PbSrSn2O6 (space group P4mm); LDA (remark: doubtful: it includes the strain energy of another functional's geometry); formation enthalpy -2.17 eV atom⁻¹
HfTiSn2S8 (space group C2/m); PBE; formation enthalpy -0.83 eV atom⁻¹
In2GaAlP4 (space group R3m); r2SCAN (remark: doubtful: it includes the strain energy of another functional's geometry); formation enthalpy -0.47 eV atom⁻¹
SnSi5C6 (space group Cm); PBE; formation enthalpy -0.03 eV atom⁻¹
Ru3Co2Ni (space group P-3m1); PET-OMat-S (machine-learned potential); formation enthalpy 0.28 eV atom⁻¹
Sc2Ge2S5 (space group P-3m1); LDA (remark: doubtful: it includes the strain energy of another functional's geometry); formation enthalpy -1.41 eV atom⁻¹
Zn6SSe5 (space group C2/m); PET-OMat-S (machine-learned potential); formation enthalpy -0.41 eV atom⁻¹
HfPtS4 (space group P2/m); PBE+D3(BJ); formation enthalpy -0.99 eV atom⁻¹